Simulation summary

1. ReO3 [P4/mmm]: r²SCAN N(E) within ~0.4 eV of EF 0.213 states/eV per atom, ΔE relative to Pm-3m -3.19 meV atom⁻¹